KCaWReO₈ (P2/c, no. 13)
functional: DFT-r2SCAN
formation enthalpy: -2.4 eV per atom

Li₂GeS₃ (Imm2, no. 44), bands: hse06, direction: fastest, kelvin: 300, field: 100, length: 50, deformation: 0.5
functional: ensemble Monte Carlo (on r2SCAN's valleys corrected by HSE06, with an input set by hand)
remark: with an input chosen by hand, with couplings borrowed from higher states, still rising where the simulation ends
electron vd,max: 1.65 10⁷ cm/s

MgSe₂ (Pnnm, no. 58)
functional: DFT-r2SCAN
D_calc: 4.34 g/cm^3
energy relative to competing phases: 40 meV atom⁻¹
cohesive energy: 3.21 eV per atom

Sr3Ti3O8 (Pmma)
functional: DFT-r2SCAN
G-modulus: 100 GPa
tensile modulus: 249 GPa

CuHgCdAlTe₄ (I-4, no. 82)
functional: r2SCAN+rVV10
D_calc: 6.20 g/cm^3
energy relative to competing phases: 11 meV atom⁻¹
cohesive energy: 2.85 eV per atom

ZnReO₃ (R32, no. 155)
functional: DFT-HSE06
theoretical band gap: 2.6 eV

Ba2YAg5S6 (C2/m)
functional: r2SCAN's bands fitted to HSE06's (with spin-orbit coupling)
bandgap of the input band structure (HSE06 with SOC): 2.24 eV

BiCuOSe (P4/nmm, no. 129)
functional: DFT-r2SCAN
G-modulus: 33 GPa
tensile modulus: 88 GPa
expt.: Young's modulus = 76.5 GPa (298 K)